Calculated properties

We ran DFT (LDA) on AgCu5Sn2 (Pm) (+1.6% uniaxial strain along [001]) and found that its longest Sn bond length in the first coordination shell is 2.924 Å and its average transverse strain is -0.656 %.

When orthorhombic SnHfS<sub>4</sub> (#74) (under biaxial strain of -0.75% in the (010) plane) is calculated with DFT-PBE, the longest Sn bond length in the first coordination shell is 2.645 Å and the ε<sub>zz</sub> (z normal to the (010) plane) is 0.397 %.